Calculated properties

clean Ru(0001) surface versus an a-HfO2 surface with 6.7 OH groups per nm², initial uptake of bis(ethylcyclopentadienyl)ruthenium after the inhibitor butanal (100 Pa; a full layer wherever it stays), precursor supplied at 10 Pa by transition-state theory on optB88-vdW//r²SCAN+rVV10 (no better than guessing on published processes) (remark: r2SCAN+rVV10 missed its lab check on sticking probabilities; first steps on ideal surfaces, not a film's selectivity; one patch of a glass that a learned potential made; this approach missed its lab check on selectivity; uptake on HfO2 is rough; uptake on Ru(0001) is rough) -> log10 of the uptake rate on Ru(0001) over that on HfO2 (350 °C) 0.4